Calculated properties

Sc6O in P-31m by r2SCAN meta-GGA => atomic volume 20.9 Å3/atom
CaCsAsI6 in P312 by r²SCAN+rVV10 => atomic volume 48.0 Å3/atom
RhNiCuO4 in Imma by r²SCAN+U => atomic volume 10.6 Å3/atom
Bi3Ag2LiSe6 in C2/m by r²SCAN+rVV10 => atomic volume 24.2 Å3/atom